First-principles data

A surface Zn atom (bonded to 3 O, and to C of the adsorbate; 1.0 Å below the adsorbate-free surface's top heavy atom) beside reacted ZnEt2 (split into C2H5Zn (on O) and C2H5 (on Zn)) on hydroxylated wurtzite ZnO(0001) (5.6 bridging OH/nm²) (0.92 nm⁻² coverage) was studied in PBEsol ΔSCF on r2SCAN+rVV10 geometries (remark: its lab check passed, but had no case like this; the slab has an unscreened polarization field; the slab's own field lowers the top's lines by roughly 0.2 eV against the substrate's; its calibration, in a metal, may not carry over; other products may be lower), where its core-level Zn 2p3/2 binding energy (from the vacuum level of the adsorbate-free surface, calibrated to one measured line) equals 1024.02 eV.
A surface Zn atom (bonded to 3 S, and to N of the adsorbate; 2.0 Å below the adsorbate-free surface's top heavy atom) beside reacted aniline (bonded to the surface, from which H2S came loose) on zinc-blende ZnS(110) with a monolayer of H2S (one per top-layer Zn) that is one-third dissociated to SH and H (0.82 nm⁻² coverage) was studied in r2SCAN ΔSCF on r2SCAN+rVV10 geometries (remark: its lab check passed, but had no case like this; the surface is metastable, as it has a lower form; its calibration, in a metal, may not carry over; other products may be lower), where its core-level Zn 2p3/2 binding energy (from the vacuum level of the adsorbate-free surface, calibrated to one measured line) equals 1026.76 eV.